Ag24SeS7F8 (R3) | HSE06 | calculated bandgap 1.00 eV
AgSc3N (Imma) | r²SCAN | density 4.97 g/cm3 | E_compound − E_competing phases -29 meV per atom | energy of cohesion 4.97 eV/atom | density of states at the Fermi level 0.84 per eV per atom
RhPS(100) (P2_13) | r²SCAN | VBM depth below vacuum 5.24 eV
TcAs4 (P-1) | r²SCAN | enthalpy of formation -0.19 eV/atom